Simulation summary

| compound | space group | case | theory | remark | result |
|---|---|---|---|---|---|
| SnSiO4 | P21212 | - | GGA-PBEsol | doubtful | hole mass (harmonic mean over directions) 2.122 m_e |
| InTaCl8 (indium tantalum chloride) | P2, monoclinic | - | PBE+D3(BJ) | doubtful | hole mass (harmonic mean over directions) 3.797 m_e |
| Cd2In2O5 (cadmium indium oxide) | P-3m1, trigonal | - | RPBE+D3 | - | hole mass (harmonic mean over directions) 1.688 m_e |
| SbFeO3 | P4mm, tetragonal | - | rev-vdW-DF2 | doubtful | hole mass (harmonic mean over directions) 2.583 m_e |
| Ba3Sc2O5F2 | I4/mmm | - | GGA-PBEsol | - | hole mass (harmonic mean over directions) 1.838 m_e |
| HfPtSe4 (hafnium platinum selenide) | P2/m, monoclinic | - | r2SCAN+rVV10 | - | hole mass (harmonic mean over directions) 0.372 m_e |
| Cu2ScGaO4 (copper scandium gallium oxide) | P312, trigonal | - | WC | - | hole mass (harmonic mean over directions) 2.994 m_e |
| Zn3InScO6 | R3m | - | DFT-LDA | - | hole mass (harmonic mean over directions) 1.477 m_e |
| Zr3PtS8 (zirconium platinum sulfide) | R-3m, rhombohedral | - | r2SCAN meta-GGA | - | hole mass (harmonic mean over directions) 0.694 m_e |
| Al4Ga2As3Sb3 | Cm, monoclinic | +1.5% biaxial strain in the (100) plane, other dimensions held | GGA-PBEsol | doubtful: the gap is so narrow that the bands may be inverted | hole mass (harmonic mean over directions) 0.106 m_e |
| Ge3SiO8 | Immm, orthorhombic | -1.2% uniaxial strain along [100] | DFT-LDA | - | hole mass (harmonic mean over directions) 1.313 m_e; energy relative to the unstrained cell 1.964 meV/atom; uniaxial stress, positive in tension -6.070 GPa |
| MgZnSn4O10 (magnesium zinc tin oxide) | Amm2, orthorhombic | - | GGA-PBE | doubtful | hole mass (harmonic mean over directions) 1.629 m_e |